Calculations on W on the Al site at the Σ3 (111)[1-10] symmetric tilt grain boundary of CsCl-type RuAl (solute coverage 3.24 atoms/nm²) with r2SCAN + Landauer transport (remark: this method missed its lab check on pure metals' clean boundaries; the solute hardly binds there; the solute's site lies off the boundary plane; the functionals differ widely on the added resistance; may not be converged) yield a solute-induced increase in specific grain boundary resistance of 0.060 fΩ m², a specific resistance (resistance × area) of 1.56 fΩ m², a mean electron reflection probability of 68.4 % and a Landauer conductance per unit area of 0.4383 ×10¹⁵ S/m².